Calculated properties

r²SCAN+D3(BJ) predicts that the (010) surface of CaYIr2Ga [Imm2] (8.6 Å film) has a vacuum work function of 3.48 eV. PBEsol gives the (110) face of Nb5Cu [P4/mmm] (7.0 Å thick film) a surface energy γ of 2.39 J/m2.